First-principles data

Calculations on CaCu2O3 (Cmmm) (double counting: following, kelvin: 600) with PBEsol+DMFT at 600 K yield a magnetic ions' share of the states at the poorer edge of that gap of 63 %.

Calculations on nickel(III) oxide hydroxide (NiO(OH)) (P21) (double counting: following, kelvin: 600) with PBEsol+DMFT at 600 K yield a magnetic ions' share of the states at the poorer edge of that gap of 0.0 %.

Calculations on Fe1 O8 Ta1 V2 (Immm) (double counting: following, kelvin: 600) with PBEsol+DMFT at 600 K yield a magnetic ions' share of the states at the poorer edge of that gap of 0.0 %.

Calculations on Bi2 Mn3 O2 Sr2 (I4/mmm) (double counting: following, kelvin: 600) with PBEsol+DMFT at 600 K yield a magnetic ions' share of the states at the poorer edge of that gap of 30 %.

Calculations on BaMnS2 (P4/nmm) (double counting: following, kelvin: 600) with PBEsol+DMFT at 600 K yield a magnetic ions' share of the states at the poorer edge of that gap of 0.0 %.

With PBEsol+DMFT at 600 K, we obtain for vanadium(IV) bromide (VBr4) (Cmmm) (double counting: following, kelvin: 600) a magnetic ions' share of the states at the poorer edge of that gap of 0.0 %.

With PBEsol+DMFT at 600 K, we obtain for Cr1 Mg1 Mn1 Se3 (Cm) (double counting: following, kelvin: 600) a magnetic ions' share of the states at the poorer edge of that gap of 0.0 %.

With PBEsol+DMFT at 600 K, we obtain for BaCu2O3 (Cmmm) (double counting: following, kelvin: 600) a magnetic ions' share of the states at the poorer edge of that gap of 58 %.

Calculations on triiron tetraoxide (Fe3O4) (I41/amd) (double counting: following, kelvin: 600) with PBEsol+DMFT at 600 K yield a magnetic ions' share of the states at the poorer edge of that gap of 55 %.

With PBEsol+DMFT at 600 K, we obtain for Al1 Li2 Ni1 O4 (P2/m) a magnetic ions' share of the states at the poorer edge of that gap of 1 %.

Calculations on Ca1 La2 O6 V1 (P21/c) (double counting: following, kelvin: 600) with PBEsol+DMFT at 600 K yield a magnetic ions' share of the states at the poorer edge of that gap of 79 %.

With PBEsol+DMFT at 600 K, we obtain for caesium manganese bromide (CsMnBr3) (P63/mmc) a magnetic ions' share of the states at the poorer edge of that gap of 47 %.

With PBEsol+DMFT at 600 K, we obtain for Ca2 Cl4 Fe1 Se1 (P-1) (double counting: following, kelvin: 600) a magnetic ions' share of the states at the poorer edge of that gap of 87 %.

Calculations on Ca2FeO3Br (P4/nmm) with PBEsol+DMFT at 600 K yield a magnetic ions' share of the states at the poorer edge of that gap of 57 %.

With PBEsol+DMFT at 600 K, we obtain for Cr1 O6 Ru1 Sr2 (R-3) (double counting: following, kelvin: 600) a magnetic ions' share of the states at the poorer edge of that gap of 41 %.

With PBEsol+DMFT at 600 K, we obtain for LiNiO2 (I41/a) (double counting: following, kelvin: 600) a magnetic ions' share of the states at the poorer edge of that gap of 0.0 %.

With PBEsol+DMFT at 600 K, we obtain for Ca3Cu2O4I2 (I4/mmm) (double counting: following, kelvin: 600) a magnetic ions' share of the states at the poorer edge of that gap of 63 %.

Calculations on Ba3 Cr1 O5 (I4/mcm) (double counting: following, kelvin: 600) with PBEsol+DMFT at 600 K yield a magnetic ions' share of the states at the poorer edge of that gap of 66 %.

With PBEsol+DMFT at 600 K, we obtain for Mn2 O5 Sr2 (Pbam) (double counting: following, kelvin: 600) a magnetic ions' share of the states at the poorer edge of that gap of 63 %.

With PBEsol+DMFT at 600 K, we obtain for B1 Mn2 O4 (P21/c) a magnetic ions' share of the states at the poorer edge of that gap of 64 %.

With PBEsol+DMFT at 600 K, we obtain for Al1 Fe1 O2 (R-3m) (double counting: following, kelvin: 600) a magnetic ions' share of the states at the poorer edge of that gap of 84 %.

Calculations on ZnAl4TcS8 (Pmn21) (double counting: following, kelvin: 600) with PBEsol+DMFT at 600 K yield a magnetic ions' share of the states at the poorer edge of that gap of 0.0 %.

Calculations on As1 K1 Ni1 O4 (R-3) with PBEsol+DMFT at 600 K yield a magnetic ions' share of the states at the poorer edge of that gap of 0.0 %.

With PBEsol+DMFT at 600 K, we obtain for Mn1 Na1 Ni1 O4 (P-1) (double counting: following, kelvin: 600) a magnetic ions' share of the states at the poorer edge of that gap of 0.0 %.